Simulation summary

- Al2O3, As migration by the interstitial mechanism, corundum, charge -1: DFT-r2SCAN (remark: this method missed its lab check) migration energy barrier for 3D percolation 1.33 eV
- zinc blende gallium phosphide, Ga-vacancy-assisted migration of Ga-site Ge, doubly negative: DFT-r2SCAN migration energy (Em) for three-dimensional transport 2.31 eV, highest TS energy among impurity hops 2.31 eV